Calculated properties

Crystal, Symmetry, Method, Result
AuPt₂Ba₃, Cmmm, r²SCAN, mean imaginary part of the interband dielectric function from 800 to 2500 nm 5.7
YLa₂K₃S₆, C2/m, r²SCAN+rVV10, electron density-of-states effective mass 1.5 mₑ; N_c at 300 K 4.6e+19 cm⁻³; spacing of the two lowest CBs 0.27 eV; hole effective mass 1.4 mₑ; hole density-of-states effective mass 2.3 mₑ; effective density of states in the valence band at 300 K 8.6e+19 cm⁻³
Li4SnGeO6, C2, r²SCAN, computed lowest direct bandgap including spin-orbit interaction 4.73 eV
TaNb2V, P4/mmm, r²SCAN, formation energy per atom 0.03 eV/atom
Ca₈N₄S, F4̄3m, r²SCAN, mean Bader atomic volume of calcium 16.2 Å^3; mean Bader atomic volume of nitrogen 24.2 Å^3; mean Bader atomic volume of sulfur 42.0 Å^3
CuSrCs₂Br₆, P4/mmm, HSE06, size of the largest magnetic moment inside any copper atomic sphere 0.60 Bohr magnetons
RbLi2SeCl, I4mm, HSE06, computed band gap E_g 3.91 eV
C₅H₆N₄, P1̄, r²SCAN+rVV10, band gap pressure coefficient -12.5 meV/GPa; computed V(dE_g/dV) 0.18 eV; computed derivative of the smallest direct gap with respect to ln V 0.18 eV; bulk modulus (K) 14.3 GPa